Q: What does r2SCAN give for ordered Hf0.25Zr0.75O2 [No. 10]?
A: The average Zr-site bond length (6 nearest neighbors) is 2.105 angstrom.